BeCd2S2Se (P3m1) by GGA-PBE => bulk modulus 57 GPa
bcc elemental potassium by PW91 => bulk modulus 4 GPa [expt.: bulk modulus 3.1 GPa (bcc, 298 K)]
Mo7Ag (C2/m) by PET-OMat-S (machine-learned potential) => bulk modulus 225 GPa
TiRu (Pm-3m), on the lattice of HfRu by MACE-MPA-0 (machine-learned potential) => bulk modulus 98 GPa
TaSi (Cmmm) by PET-MAD-S 1.6 (machine-learned potential) => bulk modulus 168 GPa
NaAsF4 (R-3m) by GGA-PBE => bulk modulus 58 GPa
Al3BP2As2 (Pmm2) by MACE-MPA-0 (machine-learned potential) => bulk modulus 92 GPa
Zr2HfCN2 (I4/mmm) by PET-OMat-S (machine-learned potential) => bulk modulus 236 GPa
NaCu2 (Fd-3m) by MACE-MPA-0 (machine-learned potential) => bulk modulus 56 GPa
La2MnAlO6 (P4/mmm) by CHGNet 0.3.0 (machine-learned potential) => bulk modulus 183 GPa
diamond-cubic Ge (Fd-3m) by GFN1-xTB (tight binding) => bulk modulus 69 GPa [expt.: bulk modulus 77.8 GPa (single crystal, 298 K, from single-crystal stiffnesses)]
normal spinel magnesium orthostannate by MACE-MPA-0 (machine-learned potential) => bulk modulus 148 GPa